Computed values

According to r2SCAN+rVV10 on r2SCAN geometries, an extra Ru atom in amorphous Hf2Si2O5N2 (charge -1, Fermi level at mid-gap, mean over cells' lowest sites) (remark: not checked against measurements; a learned potential made the glass) has a solution energy relative to bulk Ru of 3.28 eV and a solution energy relative to an isolated Ru atom of -3.39 eV.